First-principles data

According to r2SCAN+rVV10, the reaction O-[C3H9Si]* + Mn(iPr-amd)2 → O-Mn(iPr-amd)* + [C3H9Si]iPr-amd (Mn(iPr-amd)2 = bis(N,N'-diisopropylacetamidinato)manganese) at a full inhibitor layer of (dimethylamino)trimethylsilane (bound by SiMe3(NMe2) + H* → SiC3H9* + C2H7N; 2.8 per nm²) on a-SiO2 slab with 4.1 surface OH per nm² (supercell area of 1.45 nm²) (remark: not checked against measurements; one patch of a glass that a learned potential made; the slab has a lower form) has a reaction energy from the separated reactants to the adsorbed products of 1.20 eV and a reaction energy including product desorption, relative to the separated reactants of 0.66 eV.
According to transition-state theory on r2SCAN+rVV10, the reaction Mo(C6H6)2 → C12H11Mo* + H* (by C-H scission) at a full inhibitor layer of butanethiol (bound by BuSH → C4H9S* + ½ H2; 6.1 per nm²), less one molecule per cell, on clean W(110) surface (1.48 nm² surface unit cell, gas-phase pressure of 10 Pa) (remark: not checked against measurements; from a constrained structure, not a true saddle; the inhibitors move aside, over an unknown barrier; the reference layer relaxed to a lower form; the top may be a constrained point on the way into the layer; with estimated vibrations) has a log10(ν / s⁻¹) of the reaction out of the adsorbed state at 250 °C of 12.1, a common logarithm of the forward reaction rate coefficient (per second, from the adsorbed state) at 250 °C of -1.4 and a base-10 logarithm of the reverse rate coefficient in s⁻¹ at 250 °C of 7.2.
At the transition-state theory on rev-vdW-DF2//r2SCAN+rVV10 level, the reaction Ru(acac)3 → C15H20O6Ru* + H* (by C-H scission; Ru(acac)3 = tris(acetylacetonato)ruthenium) at a full inhibitor layer of (dimethylamino)trimethylsilane (bound by SiMe3(NMe2) → SiC5H14N* + ½ H2; 1.9 per nm²) on clean Ru(0001) surface (1.57 nm² surface unit cell, gas-phase pressure of 10 Pa) (remark: not checked against measurements; an unconfirmed saddle; the inhibitors move aside, over an unknown barrier; with estimated vibrations) shows an Arrhenius activation energy of the reaction from the adsorbed state at 250 °C of 0.82 eV, a common logarithm of the forward reaction rate coefficient (per second, from the adsorbed state) at 250 °C of 1.2, a base-10 logarithm of the reverse rate coefficient in s⁻¹ at 250 °C of 5.4 and a log10 of the reactive sticking probability at 250 °C of -11.4.
At the transition-state theory on HSE06-D3(BJ)//r2SCAN+rVV10 level, the reaction HfCl4 → HfCl3* + Cl* at a full inhibitor layer of phenylphosphonic acid (bound by PhPO3H2 + OH* → PC6H5O3* + H* + H2O; 3.3 per nm²), less one molecule per cell, on a-HfO2 slab with 6.7 surface OH per nm² (1.19 nm² surface unit cell, gas-phase pressure of 10 Pa) (remark: not checked against measurements; one patch of a glass that a learned potential made; with estimated vibrations) shows a common logarithm of the forward reaction rate coefficient (per second, from the adsorbed state) at 250 °C of 3.6.
According to transition-state theory on rev-vdW-DF2//r2SCAN+rVV10, tricarbonyl(trimethylenemethane)ruthenium adsorbed on a full inhibitor layer of acetylacetone (enol) (bound by Hacac → C5H7O2* + ½ H2; 2.7 per nm²), less one molecule per cell, on bare Cu(111) (1.48 nm² cell, gas at 10 Pa) (remark: not checked against measurements; the inhibitors move aside, over an unknown barrier; with estimated vibrations) has a log10 of the equilibrium fractional coverage by the intact molecule at 250 °C, ignoring reactions of -9.3.
According to transition-state theory on r2SCAN+rVV10, the reaction MoO2Cl2 → MoO2Cl* + Cl* at a full inhibitor layer of 1,2-ethanedithiol (bound by ethanedithiol → C2H5S2* + ½ H2; 3.4 per nm²) on pristine TiN(100) (1.78 nm² surface unit cell, gas-phase pressure of 10 Pa) (remark: not checked against measurements; from a constrained structure, not a true saddle; the inhibitors move aside, over an unknown barrier; the product can fall back, so it assumes a further step that takes 1 s; the reference layer relaxed to a lower form; with estimated vibrations) has a log10(r_net / s⁻¹) per site at 250 °C, competing reactions neglected of -6.2, a log10(r_net / s⁻¹) per site at 400 °C, competing reactions neglected of -4.6 and a log10(r_net / s⁻¹) per site at 550 °C, competing reactions neglected of -5.1.
According to transition-state theory on rev-vdW-DF2//r2SCAN+rVV10, the reaction Ru(EtCp)2 → Ru(EtCp)* + EtCp* (Ru(EtCp)2 = bis(ethylcyclopentadienyl)ruthenium) on bare c-TaN(100) (distorted) (1.54 nm² surface unit cell, gas-phase pressure of 10 Pa) (remark: this method missed its lab check on sticking probabilities; a higher saddle may lie on the way; a structure isn't fully relaxed; its electronic state is in doubt; the ideal slab's distortion is peculiar to this cell; the saddle may be that of another motion) has a log10(r_net / s⁻¹) per site at 150 °C, competing reactions neglected of -2.0, a log10(r_net / s⁻¹) per site at 250 °C, competing reactions neglected of -1.8, a log10(r_net / s⁻¹) per site at 350 °C, competing reactions neglected of -1.7 and a log10(r_net / s⁻¹) per site at 450 °C, competing reactions neglected of -1.6.
At the r2SCAN+rVV10 level, the reaction Si-H* + Si3H8 → Si-SiH2(SiH3)* + SiH4 on H–Si(110) (every top-layer Si singly H-terminated) (supercell area of 1.25 nm²) shows a dTS(H–Si) of the bond formed in the reaction of 1.91 angstrom, a Si-Si separation at the saddle point (bond formed in the reaction) of 2.52 angstrom, a dTS(Si–H) of the bond cleaved in the reaction of 1.89 angstrom, a Si-Si distance at the transition state, for a bond that the reaction breaks of 2.46 angstrom and a lower limit of the transition-state imaginary frequency of 809 cm⁻¹.
According to transition-state theory on optB88-vdW//r2SCAN+rVV10, the reaction Ru(PhEt)* + H2 → RuH(PhEt·H)* on amorphous MoO3 with 4.1 OH per nm² (a model of molybdenum's native oxide), carrying the product of Ru(PhEt)(Et-chd) → Ru(PhEt)* + Et-chd (1.46 nm² surface unit cell, gas-phase pressure of 10 Pa) (remark: not checked against measurements; a lower path may exist; a structure isn't fully relaxed; an approximate top, which may be no true saddle; includes a rearrangement of the surface; its electronic state is in doubt; one patch of a glass that a learned potential made; the precursor's own reaction is doubtful; the product can fall back, so it assumes a further step that takes 1 s; with estimated vibrations) has a log10(r_net / s⁻¹) per site at 150 °C, competing reactions neglected of -12.0, a log10(r_net / s⁻¹) per site at 250 °C, competing reactions neglected of -11.7, a log10(r_net / s⁻¹) per site at 350 °C, competing reactions neglected of -11.5 and a log10(r_net / s⁻¹) per site at 450 °C, competing reactions neglected of -11.4.
According to r2SCAN+rVV10, the reaction N-H* + HfCl4 → N-HfCl3* + HCl at a full inhibitor layer of phenol (bound by phenol → C6H5O* + H*; 1.7 per nm²) on amorphous Si3N4 with 4.3 NH2 and 4.3 NH per nm² (1.16 nm² cell) (remark: one patch of a glass that a learned potential made; the slab has a lower form) has a reacting Hf–N bond distance at the saddle point of 2.09 angstrom, a shorter active N-H distance in the transition state of 2.46 angstrom, a d_long(N-H) of the reacting pairs at the TS of 2.58 angstrom, a reacting Hf–Cl bond distance at the saddle point of 4.42 angstrom and a reacting H–Cl bond distance at the saddle point of 1.30 angstrom.
According to optB88-vdW//r2SCAN+rVV10, diethylzinc adsorbed on a full inhibitor layer of (dimethylamino)trimethylsilane (bound by SiMe3(NMe2) + H* → SiC3H9* + C2H7N; 2.7 per nm²), less one molecule per cell, on a-Al2O3 slab with 7.2 surface OH per nm² (supercell area of 1.11 nm²) (remark: not checked against measurements; one patch of a glass that a learned potential made; the slab has a lower form) has an energy change on adsorption of the intact molecule (negative if bound) of -1.28 eV.
According to transition-state theory on rev-vdW-DF2//r2SCAN+rVV10, the reaction O-H* + HfCl4 → O-HfCl3* + HCl on Si-OH/Ge-H-terminated Si0.5Ge0.5(100), every dimer having OH on its Si and H on its Ge, on alternate sides of the row (1.22 nm² surface unit cell, gas-phase pressure of 10 Pa) (remark: not checked against measurements; one random arrangement of the alloy) has an Arrhenius activation energy for desorption of the gaseous product at 250 °C of 0.35 eV and a log10(k_des/s⁻¹) of the gaseous product at 250 °C of 12.2.
At the transition-state theory on r2SCAN+rVV10 level, the reaction ZnEt2 → C4H9Zn* + H* (by C-H scission; ZnEt2 = diethylzinc) at a full inhibitor layer of butanethiol (bound by BuSH → C4H9S* + ½ H2; 5.9 per nm²) on clean Mo(110) surface (1.54 nm² surface unit cell, gas-phase pressure of 10 Pa) (remark: not checked against measurements; from a constrained structure, not a true saddle; other bonds change too; the inhibitors move aside, over an unknown barrier; the top may be a constrained point on the way into the layer; with estimated vibrations) shows a base-10 logarithm of the reverse rate coefficient in s⁻¹ at 250 °C of -1.9.